{"formula": "asymmetric 26.5° grain boundary (7 -12 4)/(-13 -6 2) (Σ19) in fcc Rh", "xc": "RPBE", "remark": "not checked against measurements", "grain boundary energy [J/m²]": 1.56}
{"formula": "Σ73 (830)[001] symmetric tilt grain boundary in fcc Ir", "xc": "PBEsol", "remark": "the same calculation in r2SCAN missed its lab check", "grain boundary energy [J/m²]": 2.045}
{"formula": "the Σ11 (332)[1-10] symmetric tilt grain boundary in fcc Al", "xc": "PBEsol", "remark": "the same calculation in r2SCAN missed its lab check", "grain boundary energy [J/m²]": 0.469}
{"formula": "the Σ29 (423)[11-2] symmetric tilt grain boundary in bcc W", "xc": "RPBE", "remark": "the same calculation in r2SCAN missed its lab check", "grain boundary energy [J/m²]": 2.406}
{"formula": "the asymmetric 34.3° tilt grain boundary about [110], (-6 6 5)/(1 -1 -3) in fcc Cu", "xc": "r2SCAN", "remark": "not checked against measurements; may depend on the cell's size", "grain boundary energy [J/m²]": 0.79}
{"formula": "Σ89 (994)[1-10] symmetric tilt grain boundary in bcc Mo", "xc": "RPBE", "remark": "the same calculation in r2SCAN missed its lab check", "grain boundary energy [J/m²]": 2.038}